With DD-PBE0, we obtain for H interstitial in amorphous In-Sn-Zn-O (In:Sn:Zn = 3:1:2) (sample-averaged) (remark: a learned potential made the glass; the activation energy is too high, to judge by measurements on In-Ga-Zn oxides) a percolation threshold energy for long-range hopping above the most stable site, charge state +1 of 1.19 eV. Calculations on interstitial hydrogen in amorphous indium zinc oxide (In:Zn = 1:2) (sample #3, 156 atoms) with DD-PBE0 (remark: a learned potential made the glass; the activation energy is too high, to judge by measurements) yield a percolation threshold energy for long-range hopping above the most stable site, charge state +1 of 1.35 eV. Calculations on interstitial H in amorphous In-Al-Zn oxide (In:Al:Zn = 3:1:2) (154-atom sample no. 6) with DD-PBE0 (remark: a learned potential made the glass; the activation energy is too high, to judge by measurements on In-Ga-Zn oxides) yield a percolation threshold energy for long-range hopping above the most stable site, charge state +1 of 1.11 eV. With DFT (r2SCAN), we obtain for H interstitial in amorphous In-Ga-Sn-O (In:Ga:Sn = 4:1:1) (sample #3, 155 atoms) (remark: a learned potential made the glass; the activation energy is too high, to judge by measurements on In-Ga-Zn oxides; the highest saddle's energy is only estimated) a percolation threshold energy for long-range hopping above the most stable site, charge state +1 of 1.23 eV. Calculations on interstitial hydrogen in amorphous tin zinc oxide (Sn:Zn = 1:2) (sample #4, 154 atoms) with hybrid DFT (HSE06) (remark: a learned potential made the glass; the activation energy is too high, to judge by measurements on In-Ga-Zn oxides) yield a percolation threshold energy for long-range hopping above the most stable site, charge state +1 of 1.06 eV.